{"formula": "WC-type niobium(III) nitride", "case": "-1.6% biaxial strain in the (10-10) plane", "xc": "WC", "density of states within about 0.2 eV of the Fermi level [states/eV per atom]": 0.121}
{"formula": "WHfN₂", "sg": "P-6m2, No. 187", "case": "-2.4% biaxial strain in the (0001) plane", "xc": "r²SCAN", "density of states within about 0.2 eV of the Fermi level [states/eV per atom]": 0.163, "mean Fermi velocity [10⁵ m/s]": 3.388, "energy relative to the unstrained cell [meV/atom]": 27.80, "mean in-plane stress, positive in tension [GPa]": -18.20}
{"formula": "TaZrC₂", "sg": "R-3m, No. 166", "case": "-1.2% uniaxial strain along [0001]", "xc": "GGA-PBEsol", "density of states within about 0.2 eV of the Fermi level [states/eV per atom]": 0.278, "mean Fermi velocity [10⁵ m/s]": 7.281, "energy relative to the unstrained cell [meV/atom]": 2.480, "uniaxial stress, positive in tension [GPa]": -5.426}
{"formula": "Co₃Rh", "sg": "P2₁/m, No. 11", "case": "-1.5% biaxial strain in the (100) plane", "xc": "LDA", "density of states within about 0.2 eV of the Fermi level [states/eV per atom]": 1.323, "spin polarisation near the Fermi level [%]": 6.41, "largest spin moment on one atom [μB]": 1.458, "energy relative to the unstrained cell [meV/atom]": 6.789, "mean in-plane stress, positive in tension [GPa]": -6.664}